HISS run on near-interface Si dangling bond with one Ge and two Si back-bonds at SiO2-covered Si0.5Ge0.5(001) strained to Si, 0.8 Å into the Si0.5Ge0.5 from interface 2, total charge 0, reaction: Si-H + HF → Si-F + H2 (remark: one path at one site in one model; the reactants have a lower arrangement; not checked against measurements) finished: activation energy of the forward reaction = 1.64 eV, energy of the final state relative to the initial state = -0.28 eV
hybrid DFT (HSE06) run on O vacancy (V_O) near the interface in La-doped HfO2 on SiO2 on Si(001), 4.8 Å into the amorphous HfO2 from interface 2, the first interface of SiO2 with HfO2, total charge 0, reaction: the O vacancy + H2 → 2 H on its cations (remark: one path at one site in one model; the reactants have a lower arrangement; not checked against measurements) finished: activation energy of the forward reaction = 0.27 eV, energy of the final state relative to the initial state = -2.09 eV
hybrid DFT (HSE06) run on a Si dangling bond (backed by three O) near the interface of SiO2 on Si0.75Ge0.25(001) strained to Si, 3.6 Å into the amorphous SiO2 from interface 2, total charge +1, reaction: Si-H → bare Si + H on a nearby anion (remark: one path at one site in one model; a carrier stays in the bands, so the reacting atoms have another charge; this method missed its lab check) finished: activation energy of the forward reaction = 3.75 eV, back-reaction barrier, Eb,rev = 1.23 eV, energy of the final state relative to the initial state = 2.52 eV
r²SCAN+rVV10 run on regular Si-Si bond near the SiO2/Si(001) interface (model 2), 1.9 Å into the Si from interface 1, total charge 0, reaction: Si-Si + NH3 → Si-NH2 + H-Si (remark: one path at one site in one model; an end point may not be fully relaxed; more than one step, with one saddle converged; the path dips below its start; not checked against measurements) finished: activation energy of the forward reaction = 1.91 eV
r²SCAN+rVV10 run on near-interface O vacancy at SiO2 on fully relaxed Si0.25Ge0.75(001), 0.1 Å into the Si0.25Ge0.75 from interface 1, total charge 0, reaction: Si-Si + H2 → Si-H + H-Si (remark: one path at one site in one model; may include a change elsewhere in the stack; the reactants have a lower arrangement; not checked against measurements) finished: activation energy of the forward reaction = 2.18 eV, energy of the final state relative to the initial state = 0.21 eV
HISS run on regular O atom near the interface of Al2O3 on cation-terminated In0.5Ga0.5As(001), 0.6 Å into the amorphous Al2O3 from interface 1, the upper cation-terminated (001) face of In0.5Ga0.5As against Al2O3, total charge +1, reaction: H in a bond of the channel → H on the interface's O (remark: one path at one site in one model; the bonds that change differ from those named; not checked against measurements) finished: activation energy of the forward reaction = 0.07 eV, back-reaction barrier, Eb,rev = 1.05 eV, energy of the final state relative to the initial state = -0.98 eV
DFT (r2SCAN) run on regular N atom near the interface of nitrided SiO2 on the polar faces of 4H-SiC, 1.2 Å into the amorphous SiO2 from interface 1, the Si face, (0001), of 4H-SiC against nitrided SiO2, total charge +1, reaction: H in a bond of the channel → H on the interface's N (remark: one path at one site in one model; not checked against measurements) finished: activation energy of the forward reaction = 0.40 eV, back-reaction barrier, Eb,rev = 2.17 eV, energy of the final state relative to the initial state = -1.77 eV
HISS run on Ge DB backed by three Ge atoms near the Ge(111)/GeO2 interface, 1.0 Å into the Ge from interface 1, total charge 0, reaction: Ge• + H2 → Ge-H + H (remark: one path at one site in one model; the released atom ends up bonded, not free; may include a change elsewhere in the stack; the reactants have a lower arrangement; not checked against measurements) finished: activation energy of the forward reaction = 1.22 eV, energy of the final state relative to the initial state = 0.03 eV